According to PBE0-D3(BJ), gaseous CH3CH2CCH has a minimum C–H bond length of 1.060 Å, a longest C-H bond length of 1.09 Å, a shortest C-C distance of 1.200 Å and a longest bonded C-C distance of 1.53 Å.
At the ωB97X-D3(BJ) level, gaseous c-C2H4O⁻ (doublet, rearranged, anion of: ethylene oxide) (remark: the ion is at best metastable) shows a smallest C–H separation of 1.091 Å, an internuclear separation R(C–C) of 1.511 Å and a smallest C–O separation of 1.361 Å.
At the PBE0-D3(BJ) level, gaseous cyclo[C(C(CH2)(CH3))CHCHC(CH3)CHCH] shows a minimum C–H bond length of 1.080 Å, a longest C-H bond length of 1.09 Å, a shortest C-C distance of 1.330 Å and a longest bonded C-C distance of 1.50 Å.
At the PBE0-D3(BJ) level, gaseous SiCl3N(C(CH3)(NCH(CH3)2))(CH(CH3)2) shows a minimum C–H bond length of 1.090 Å, a longest C-H bond length of 1.10 Å, a shortest C-C distance of 1.480 Å, a longest bonded C-C distance of 1.52 Å, a minimum C–N bond length of 1.300 Å and a longest C-N bond length of 1.45 Å.
At the ωB97X-D3(BJ) level, gaseous tBuBr⁻ (doublet, in loosely held pieces, anion of: tert-butyl bromide) shows a smallest C–H separation of 1.104 Å, a shortest C-C distance of 1.498 Å and a smallest C–Br separation of 3.892 Å.
According to ωB97X-D3(BJ), gaseous CH2BrI⁻ (doublet, in loosely held pieces, anion of: bromoiodomethane) has a smallest C–H separation of 1.078 Å, a C–Br interatomic distance of 1.864 Å and a C–I interatomic distance of 3.682 Å.
According to PBE0-D3(BJ), gaseous CH3CCN(CH3)CH3 has a minimum C–H bond length of 1.090 Å, a longest C-H bond length of 1.10 Å, a shortest C-C distance of 1.210 Å, a longest bonded C-C distance of 1.45 Å, a minimum C–N bond length of 1.340 Å and a longest C-N bond length of 1.45 Å.
At the PBE0-D3(BJ) level, gaseous CH3CH(CH3)NCCH2 shows a minimum C–H bond length of 1.080 Å, a longest C-H bond length of 1.10 Å, a shortest C-C distance of 1.310 Å, a longest bonded C-C distance of 1.52 Å, a minimum C–N bond length of 1.210 Å and a longest C-N bond length of 1.46 Å.
At the PBE0-D3(BJ) level, gaseous CH3C(CH2)CH3 shows a minimum C–H bond length of 1.080 Å, a longest C-H bond length of 1.09 Å, a shortest C-C distance of 1.330 Å and a longest bonded C-C distance of 1.50 Å.
According to ωB97X-D3(BJ), gaseous CH2OMe⁻ (singlet, rearranged, anion of: methoxymethyl radical) has a smallest C–H separation of 1.097 Å and a smallest C–O separation of 1.337 Å.
At the ωB97X-D3(BJ) level, gaseous dmap⁺ (singlet, rearranged, cation of: 1-dimethylamino-2-propoxyl radical) shows a smallest C–H separation of 1.093 Å, a shortest C-C distance of 1.523 Å, a smallest C–O separation of 1.421 Å and a smallest C–N separation of 1.272 Å.
According to PBE0-D3(BJ), gaseous cyclo[CH(CH3)CH2CH2CH2CH2] has a minimum C–H bond length of 1.090 Å, a longest C-H bond length of 1.10 Å, a shortest C-C distance of 1.510 Å and a longest bonded C-C distance of 1.55 Å.
According to PBE0-D3(BJ), gaseous cyclo[CH2CH2CH2CH2CHCH] has a minimum C–H bond length of 1.090 Å, a longest C-H bond length of 1.10 Å, a shortest C-C distance of 1.330 Å and a longest bonded C-C distance of 1.52 Å.
According to PBE0-D3(BJ), gaseous CH3CH(CH3)NCH2 has a minimum C–H bond length of 1.090 Å, a longest C-H bond length of 1.10 Å, a minimum C–N bond length of 1.260 Å, a longest C-N bond length of 1.45 Å and a C-C distance of 1.52 Å.
At the ωB97X-D3(BJ) level, gaseous nPrCOOH⁺ (doublet, rearranged, cation of: butyric acid) shows a smallest C–H separation of 1.095 Å, a shortest C-C distance of 1.490 Å, a smallest C–O separation of 1.278 Å and a smallest O–H separation of 0.980 Å.
According to PBE0-D3(BJ), gaseous CH3CH2OH has a minimum C–H bond length of 1.090 Å, a longest C-H bond length of 1.10 Å, a C-C distance of 1.51 Å, a d(C-O) of 1.42 Å and a d(O-H) of 0.96 Å.
At the PBE0-D3(BJ) level, gaseous SiH3N(C(CH3)(NCH(CH3)2))(CH(CH3)2) shows a minimum C–H bond length of 1.090 Å, a longest C-H bond length of 1.10 Å, a shortest C-C distance of 1.500 Å, a longest bonded C-C distance of 1.52 Å, a minimum C–N bond length of 1.280 Å and a longest C-N bond length of 1.46 Å.
According to ωB97X-D3(BJ), gaseous mmp⁺ (singlet, rearranged, cation of: 1-methoxy-2-methyl-2-propoxyl radical) has a smallest C–H separation of 1.096 Å, a smallest C–O separation of 1.266 Å and a shortest C-C distance of 1.478 Å.
According to PBE0-D3(BJ), gaseous SiI3OCH(CH3)2 has a minimum C–H bond length of 1.090 Å, a longest C-H bond length of 1.10 Å, a C-C distance of 1.51 Å, a d(C-O) of 1.44 Å, a d(Si-O) of 1.61 Å and a minimum Si–I bond length of 2.420 Å.
According to PBE0-D3(BJ), gaseous CH3CHO has a minimum C–H bond length of 1.090 Å, a longest C-H bond length of 1.11 Å, a C-C distance of 1.49 Å and a d(C-O) of 1.20 Å.
According to ωB97X-D3(BJ), gaseous OSiMe3⁺ (singlet, rearranged, cation of: trimethylsiloxyl radical) has a smallest C–H separation of 1.097 Å, a smallest Si–C separation of 1.816 Å and a Si–O interatomic distance of 1.573 Å.
At the ωB97X-D3(BJ) level, gaseous CH2CHO⁺ (singlet, rearranged, cation of: vinoxy radical) shows a smallest C–H separation of 1.086 Å, an internuclear separation R(C–C) of 1.430 Å and a smallest C–O separation of 1.233 Å.
According to PBE0-D3(BJ), gaseous CH3C(O)CHCO has a minimum C–H bond length of 1.080 Å, a longest C-H bond length of 1.09 Å, a shortest C-C distance of 1.320 Å, a longest bonded C-C distance of 1.51 Å, a minimum C–O bond length of 1.150 Å and a longest C-O bond length of 1.21 Å.
At the PBE0-D3(BJ) level, gaseous CH3CH(CH3)NC(CH3)NC(CH3)CH3 shows a minimum C–H bond length of 1.090 Å, a longest C-H bond length of 1.10 Å, a shortest C-C distance of 1.500 Å, a longest bonded C-C distance of 1.52 Å, a minimum C–N bond length of 1.270 Å and a longest C-N bond length of 1.45 Å.
At the PBE0-D3(BJ) level, gaseous chd (chd: 1,3-cyclohexadiene) shows a minimum C–H bond length of 1.080 Å, a longest C-H bond length of 1.10 Å, a shortest C-C distance of 1.330 Å and a longest bonded C-C distance of 1.52 Å.
According to PBE0-D3(BJ), gaseous CH3C(O)CHCCH2 has a minimum C–H bond length of 1.080 Å, a longest C-H bond length of 1.09 Å, a shortest C-C distance of 1.300 Å, a longest bonded C-C distance of 1.50 Å and a d(C-O) of 1.21 Å.
At the ωB97X-D3(BJ) level, gaseous CH2FCH=CH2⁻ (doublet, in loosely held pieces, anion of: 3-fluoropropene) (remark: the ion is at best metastable) shows a smallest C–H separation of 1.087 Å, a shortest C-C distance of 1.385 Å and a smallest C–F separation of 2.999 Å.